r2SCAN+U gives Na3AgFe2O6 (P-3m1, #164) a mean atomic volume of 11.1 Å^3/atom.
PBE predicts that GdAsO4 (Cmcm, #63) has a largest site-resolved magnetic moment of 6.79 Bohr magnetons, a net magnetization of 0.00 T and a ferromagnetic stabilization energy relative to the lowest competing magnetic order of -1 meV per magnetic atom.